DFT results

Crystal  Space group  Method  Electrons per atom (filled shells, V 3d)  Band centre from the valence band top (filled shells, V 3d) [eV]  Electrons per atom (filled shells, F 2p)  Band centre from the valence band top (filled shells, F 2p) [eV]
vanadium tetrafluoride  P2₁/c  r²SCAN+U+rVV10  2.7  -3.63  5.5  -3.76